## Co$_{4}$FeNi$_{7}$ [P$\bar{1}$], (122) face
r²SCAN results
surface energy: 2.24 J/m²

## ordered Mg$_{0.5}$Hg$_{0.5}$SnP$_{2}$ [I$\bar{4}$], (103) face
r2SCAN+rVV10 results
remark: may be polar
surface energy: 0.85 J/m²

## CsI$_{5}$Pb$_{2}$ [I4/mcm], (103) face
r2SCAN+rVV10 results
surface energy: 0.23 J/m²

## hexagonal Ga$_{3}$Pu, (10$\bar{1}$1) face
r²SCAN results
surface energy: 1.12 J/m²

## TmCoGe [Pnma], (301) surface, no spin
GGA-PBEsol results
surface energy: 1.71 J/m²

## BiIn28Ga3O48 [P-1], (-111) surface
r²SCAN results
surface energy: 0.96 J/m²

## Al$_{3}$Hf$_{2}$Ni [P6$_{3}$/mmc], (11$\bar{2}$1) face
r²SCAN results
surface energy: 2.03 J/m²

## Al$_{2}$Ga$_{2}$Pr [I4/mmm], (114) face
r²SCAN results
surface energy: 0.85 J/m²

## In$_{4}$LiPd [I4/mcm], (001) face
r2SCAN+rVV10 results
surface energy: 0.75 J/m²

## Ni$_{3}$Ti$_{2}$Zn [P6$_{3}$/mmc], (11$\bar{2}$3) face
r²SCAN results
surface energy: 2.15 J/m²

## Mn2In2O7 [Fd-3m], (110) surface
r²SCAN results
remark: may be polar
surface energy: 1.63 J/m²

## CoGa$_{2}$Hf$_{6}$ [P$\bar{6}$2m], (11$\bar{2}$0) face, NSP calculation
r²SCAN results
surface energy: 1.90 J/m²

## N$_{5}$YZr$_{4}$ [Immm], (103) face
r²SCAN results
surface energy: 1.83 J/m²

## Cu16Cd8GeSi7Se24S8 [Cm], (100) surface
r²SCAN results
remark: may be polar
surface energy: 0.50 J/m²

## ClSTi [Pmmn], (012) face
r2SCAN+rVV10 results
surface energy: 0.30 J/m²

## Al$_{3}$CoZr$_{2}$ [R$\bar{3}$m], (02$\bar{2}$1) face
r²SCAN results
surface energy: 1.87 J/m²

## B$_{2}$MoTa [Amm2], (013) face
r²SCAN results
surface energy: 3.09 J/m²

## Ca$_{5}$N$_{5}$U [C2/m], (010) face
r2SCAN+rVV10 results
surface energy: 0.86 J/m²

## zinc-blende BiGa, (100) face
RPBE results
surface energy: 0.32 J/m²

## GaSrZn$_{3}$ [I$\bar{4}$m2], (100) face
r²SCAN results
surface energy: 0.93 J/m²

## Sn$_{4}$Y$_{5}$ [Pnma], (100) face
r²SCAN results
surface energy: 1.08 J/m²

## LiPd$_{7}$ [Fm$\bar{3}$m], (100) face
r²SCAN results
surface energy: 1.69 J/m²

## α-Cs$_{2}$MoO$_{4}$, (013) face
r2SCAN+rVV10 results
surface energy: 0.33 J/m²

## AlFe$_{8}$ [R$\bar{3}$], (12$\bar{3}$2) face
r²SCAN results
surface energy: 2.44 J/m²